transition-state theory on r2SCAN+rVV10 gives one Ar atom in amorphous phase of Sc2O3 (at one cell's bottleneck, in a ring of 4 Sc and 4 O atoms, centred 1.98 Å from the nearest atom of the undisturbed glass, closest contact Ar to O 2.38 Å) (remark: not checked against measurements; a learned potential made the glass; bonds of the glass change; a lower path may be missing; uncertain by an order of magnitude or more; a real film may be far more permeable) a log10(P in mol/m/s/Pa) for the given cell, dilute-gas regime, 25 °C of -103.2, a log10(P in mol/m/s/Pa) for the given cell, dilute-gas regime, 200 °C of -70.4 and a log10(P in mol/m/s/Pa) for the given cell, dilute-gas regime, 400 °C of -53.8.

transition-state theory on PBE0-D3(BJ) on r2SCAN+rVV10 geometries predicts that one Cl2 molecule in amorphous GeS2 (remark: not checked against measurements; a learned potential made the glass; may hold only below about 10^3 Pa; for the intact gas, which may also react with the glass; uncertain by an order of magnitude or more; a real film may be far more permeable; in some cells the gas reacts beyond the saddle, or the barrier is only a lower bound for its path, or one of the path's saddles is unconfirmed, so the barrier may be too low) has a log10 permeability in mol/(m s Pa) at 25 °C (dilute-gas limit, median of 5 cells) of -25.4.

transition-state theory on r2SCAN+rVV10 predicts that one He atom in amorphous phase of LaAlO3 (at one cell's bottleneck, in a ring of 2 Al, 2 La and 4 O atoms, centred 1.2 Å from the nearest atom of the undisturbed glass, closest contact He to O 2.18 Å) (remark: not checked against measurements; a learned potential made the glass; bonds of the glass change; uncertain by an order of magnitude or more; a real film may be far more permeable) has a log10(P in mol/m/s/Pa) for the given cell, dilute-gas regime, 25 °C of -34.2, a log10(P in mol/m/s/Pa) for the given cell, dilute-gas regime, 200 °C of -26.5 and a log10(P in mol/m/s/Pa) for the given cell, dilute-gas regime, 400 °C of -22.6.

transition-state theory on r2SCAN+rVV10 gives one H2 molecule in amorphous phase of As2Se3 (bottleneck geometry for a single cell: centre to nearest atom of the empty glass 2.31 Å, shortest guest–glass separation H···Se 2.45 Å) (remark: not checked against measurements; a learned potential made the glass; a lower path may be missing; uncertain by an order of magnitude or more; a real film may be far more permeable) a log10(P in mol/m/s/Pa) for the given cell, dilute-gas regime, 25 °C of -23.0, a log10(P in mol/m/s/Pa) for the given cell, dilute-gas regime, 200 °C of -19.3 and a log10(P in mol/m/s/Pa) for the given cell, dilute-gas regime, 400 °C of -17.4.

transition-state theory on PBE0-D3(BJ) on r2SCAN+rVV10 geometries predicts that one H2O molecule in amorphous phase of ZrSiO4 (remark: not checked against measurements; a learned potential made the glass; may hold only below about 10^-7 Pa; for the intact gas, which may also react with the glass; uncertain by an order of magnitude or more; a real film may be far more permeable; in some cells one of the path's saddles is unconfirmed, so the barrier may be too low, or a lower path may be missing) has a log10 permeability in mol/(m s Pa) at 25 °C (dilute-gas limit, median of 5 cells) of -28.5.

transition-state theory on rev-vdW-DF2 on r2SCAN+rVV10 geometries predicts that one Ar atom in amorphous Y2O3 (remark: not checked against measurements; a learned potential made the glass; uncertain by an order of magnitude or more; a real film may be far more permeable; in some cells a lower path may be missing, or the gas only turns or shifts at the saddle, or the barrier is only a lower bound for its path, or one of the path's saddles is unconfirmed, so the barrier may be too low, or what the saddle joins is unconfirmed, or the top is approximate, as no saddle converged) has a log10 permeability in mol/(m s Pa) at 25 °C (dilute-gas limit, median of 5 cells) of -80.5, a log10 permeability in mol/(m s Pa) at 200 °C (dilute-gas limit, median of 5 cells) of -56.0 and a log10 permeability in mol/(m s Pa) at 400 °C (dilute-gas limit, median of 5 cells) of -43.6.